| formula | space group | case | method | remark | isotropic hyperfine parameter a(⁶⁹Ga) [MHz] | axial hyperfine coupling constant b of ⁶⁹Ga (with A∥ = a + 2b) [MHz] |
|---|---|---|---|---|---|---|
| alpha-GaN | - | complex formed by a nitrogen self-interstitial and a scandium atom occupying a gallium lattice site, charge 0, spin 1/2, about C1 symmetry, nucleus: Ga with 4 N at 1.91 to 1.96 Å, 4.39 Å from the atom with the most spin | DD-PBE0 on HSE06 geometries | the isotropic part lacks core polarization | 12.1 | 1.51 |
| baddeleyite (ZrO2) | - | complex formed by a nitrogen atom occupying an oxygen lattice site and a gallium atom occupying a zirconium lattice site, charge +3, spin 1/2, on the O site with 3 Zr at a mean 2.09 Å, about C1 symmetry, nucleus: Ga with 4 O at 1.86 to 1.97 Å and 1 N at 1.94 Å, part of the defect, 1.94 Å from the atom with the most spin | r²SCAN on HSE06 geometries | the isotropic part lacks core polarization; in a test radical the isotropic part was over 25% off the all-electron value | 97.6 | 11.1 |
| MgO | Fm-3m | Ga on Mg's site next to Sc on Mg's site, charge +1, spin 1/2, about C2v symmetry, nucleus: Ga with 4 O at 2.02 to 2.17 Å, part of the defect and with the most spin | r²SCAN on HSE06 geometries | this charge is never the stable one; the isotropic part lacks core polarization; in a test radical the isotropic part was over 25% off the all-electron value | 7556 | 21.6 |
| beta-Ga2O3 | C2/m | Li on Ga's site next to interstitial H, charge +1, spin 1, on the Ga site with 4 O at a mean 1.84 Å, about Cs symmetry, nucleus: Ga with 4 O at 1.82 to 1.85 Å, 3.25 Å from the atom with the most spin | PBEsol on HSE06 geometries | the isotropic part lacks core polarization | -25.9 | 0.65 |
| zinc-blende GaAs | F-43m | Ga on As's site next to a vacancy of As, charge 0, spin 1/2, about C1 symmetry, nucleus: Ga with 1 Ga at 2.41 Å and 3 As at 2.45 to 2.50 Å, 2.41 Å from the atom with the most spin | r²SCAN on HSE06 geometries | rough, as it's sensitive to the k-mesh; the isotropic part lacks core polarization; in a test radical the isotropic part was over 25% off the all-electron value | 52.8 | 5.33 |
| rutile SnO2 | P42/mnm | Ga on Sn's site next to Nb on Sn's site, charge +1, spin 1/2, about Cs symmetry, nucleus: Ga with 5 O at 1.91 to 2.17 Å, part of the defect, 2.17 Å from the atom with the most spin | PBEsol on HSE06 geometries | the isotropic part lacks core polarization | -40.5 | 0.58 |
| α-Al2O3 | R-3c | complex formed by a lanthanum atom occupying an aluminum lattice site and a gallium atom occupying an aluminum lattice site, charge +1, spin 1/2, about C1 symmetry, nucleus: Ga with 5 O at 1.82 to 2.12 Å, part of the defect, 2.36 Å from the atom with the most spin | r²SCAN on HSE06 geometries | the isotropic part lacks core polarization; in a test radical the isotropic part was over 25% off the all-electron value | -44.8 | -1.28 |
| Ga1 In1 O4 Zn1 | P2/m | osmium atom occupying a gallium lattice site, Ga and Zn ordered in rows, charge 0, spin 3/2, about Cs symmetry, nucleus: Ga with 5 O at 1.92 to 2.00 Å, 3.19 Å from the atom with the most spin | PBEsol on HSE06 geometries | the isotropic part lacks core polarization | -32.8 | 0.36 |
| ordered Hf0.5Zr0.5O2 | Pc | complex formed by a vacant oxygen site and a gallium atom occupying a hafnium lattice site, polar orthorhombic phase, Hf and Zr in alternate (001) planes, charge -2, spin 1/2, on the O site with 2 Hf and 1 Zr at a mean 2.11 Å, about C1 symmetry, nucleus: Ga with 2 O at 1.97 to 2.04 Å, part of the defect, 3.05 Å from the atom with the most spin | PBEsol on HSE06 geometries | the isotropic part lacks core polarization | 542 | 52.6 |
| zincblende GaP | F-43m | tin atom occupying a phosphorus lattice site, charge +1, spin 1, about C3v symmetry, nucleus: Ga with 4 P at 2.35 to 2.38 Å, 5.98 Å from the atom with the most spin, mean of 6 alike | r²SCAN on HSE06 geometries | the ground state is unsure; the isotropic part lacks core polarization; in a test radical the isotropic part was over 25% off the all-electron value | 5.12 | 3.30 |
| wurtzite AlN | P63mc | Ga on Al's site next to a vacancy of Al, charge -1, spin 1, about C1 symmetry, nucleus: Ga with 4 N at 1.91 to 1.95 Å, part of the defect, 3.78 Å from the atom with the most spin | DD-PBE0 on HSE06 geometries | the isotropic part lacks core polarization | -44.8 | 1.69 |